## tetragonal AuSn<sub>4</sub> [I4<sub>1</sub>/a, No. 88]
DFT (PBEsol) results
energy of formation: -0.08 eV per atom
measured: AuSn4 (phase not stated): formation enthalpy -9.25 kcal/mol (298.15 K)

## tetragonal Mg<sub>3</sub>IrAu<sub>2</sub> [P4/mmm, No. 123]
PET-OMAD-S (machine-learned potential) results
energy of formation: -0.47 eV per atom

## tetragonal RuNi<sub>4</sub> [I4/m, No. 87]
DFT-LDA results
remark: doubtful: it includes the strain energy of another functional's geometry
energy of formation: 0.07 eV per atom

## Cs2PbSbH [P21/m]
r2SCAN+rVV10 results
energy of formation: -0.43 eV per atom

## trigonal Ba<sub>3</sub>TiAl<sub>2</sub>O<sub>9</sub> [P-3m1, No. 164]
r2SCAN meta-GGA results
energy of formation: -3.01 eV per atom

## ScRu2Ge2 [I4/mmm]
DFT-LDA results
remark: doubtful: it includes the strain energy of another functional's geometry
energy of formation: -0.47 eV per atom

## scheelite-type HfGeO<sub>4</sub>
MACE-MPA-0 (machine-learned potential) results
energy of formation: -2.78 eV per atom

## La4SbSe2S [Fmmm]
r2SCAN meta-GGA results
energy of formation: -2.10 eV per atom

## tetragonal SnCd<sub>2</sub>HgS<sub>4</sub> [I-4, No. 82]
r2SCAN meta-GGA results
energy of formation: -0.45 eV per atom

## tetragonal Ca<sub>3</sub>Al<sub>2</sub>O<sub>6</sub> [I4/mmm, No. 139]
DFT-LDA results
remark: doubtful: it includes the strain energy of another functional's geometry
energy of formation: -3.41 eV per atom
measured: Ca3Al2O6 (Pa-3): formation enthalpy -3587.8 kJ/mol (298.15 K)

## orthorhombic SrPdInGa<sub>3</sub> [Cmcm, No. 63]
DFT (PBEsol) results
energy of formation: -0.50 eV per atom

## hexagonal Ti<sub>6</sub>CoSe<sub>2</sub> [P-62m, No. 189]
HSE06 hybrid DFT results
remark: doubtful: it includes the strain energy of another functional's geometry
energy of formation: -0.67 eV per atom